DFT results

Crystal; Symmetry; System; Functional; Remark; ⁶⁹Ga isotropic hyperfine coupling [MHz]; Ga-69 dipolar hyperfine constant A_dip (A∥ = A_iso + 2A_dip) [MHz]
wurtzite GaN; P6₃mc, #186; gallium-site mercury, charge +1, spin 1, about Cs symmetry, nucleus: Ga with 4 N at 1.93 to 1.96 Å, 3.92 Å from the atom with the most spin, mean of 2 alike; DD-PBE0 on HSE06 geometries; the isotropic part lacks core polarization; -18.0; 1.22